DFT results

Formula  Symmetry  Functional  Formation energy [eV per atom]
Zn5S3Se2  #119  rMS-RPBEl  -0.66